Simulation summary

With r2SCAN ΔSCF on r2SCAN+rVV10 geometries, we obtain for a surface Hf atom (bonded to 6 O, and to F of the adsorbate; 1.3 Å below the adsorbate-free surface's top heavy atom; one of 2 alike) beside reacted SiF4 (split into F3Si (on Hf and O) and F (on Hf)) on HfO2(-111) (monoclinic, clean surface) (adsorption density 0.76 nm⁻²) (remark: its lab check passed, but had no case like this; its calibration, in a metal, may not carry over; other products may be lower; less sure for a transition metal in a compound) a core-level Hf 4f7/2 binding energy (from the vacuum level of the adsorbate-free surface, calibrated to one measured line) of 21.67 eV.